{"compound": "vuagnatite (CaAlSiO4(OH))", "method": "HSE06", "optical permittivity ε_opt": 2.93, "n": 1.71, "optical anisotropy Δn": 0.022, "sub-bandgap reflectance": 0.069, "electronic polarizability volume [Å³ per formula unit]": 7.98}
{"compound": "orthorhombic Co1 O4 P1", "space_group": "Pnma", "method": "HSE06", "optical permittivity ε_opt": 4.18, "n": 2.04, "optical anisotropy Δn": 0.352, "sub-bandgap reflectance": 0.118, "electronic polarizability volume [Å³ per formula unit]": 8.23}
{"compound": "tetragonal Cl1 N1 U1", "space_group": "P4/nmm", "method": "r2SCAN+U and PBEsol+U", "optical permittivity ε_opt": 6.79, "ionic contribution to the dielectric constant": 27.4, "n": 2.61, "optical anisotropy Δn": 0.309, "sub-bandgap reflectance": 0.198, "electronic polarizability volume [Å³ per formula unit]": 8.63}
{"compound": "Li4Ga3Si3O12Br sodalite", "method": "r2SCAN", "optical permittivity ε_opt": 2.57, "ionic contribution to the dielectric constant": 2.80, "n": 1.60, "optical anisotropy Δn": 0.000, "sub-bandgap reflectance": 0.054, "electronic polarizability volume [Å³ per formula unit]": 25.6}
{"compound": "wurtzite BeTe", "space_group": "P63mc", "measured": "BeTe (F-43m): refractive index = 2.65 (at 589 nm); BeTe (zinc blende, F-43m): electronic permittivity = 7 (298 K, infrared reflection)", "method": "r2SCAN", "optical permittivity ε_opt": 6.83, "ionic contribution to the dielectric constant": 1.21, "n": 2.61, "optical anisotropy Δn": 0.034, "sub-bandgap reflectance": 0.199, "electronic polarizability volume [Å³ per formula unit]": 7.14}
{"compound": "SrTi(PO4)2", "space_group": "C2/c", "method": "HSE06", "optical permittivity ε_opt": 3.12, "n": 1.77, "optical anisotropy Δn": 0.090, "sub-bandgap reflectance": 0.077, "electronic polarizability volume [Å³ per formula unit]": 15.4}
{"compound": "monoclinic Er1 Na1 O2", "space_group": "C2/c", "method": "r2SCAN", "optical permittivity ε_opt": 3.42, "ionic contribution to the dielectric constant": 11.1, "n": 1.85, "optical anisotropy Δn": 0.093, "sub-bandgap reflectance": 0.089, "electronic polarizability volume [Å³ per formula unit]": 5.60}
{"compound": "triclinic As1 In3 Te4 Zn1", "space_group": "P1", "method": "r2SCAN and r2SCAN+rVV10", "optical permittivity ε_opt": 9.39, "ionic contribution to the dielectric constant": 2.94, "n": 3.06, "optical anisotropy Δn": 0.030, "sub-bandgap reflectance": 0.258, "electronic polarizability volume [Å³ per formula unit]": 51.0}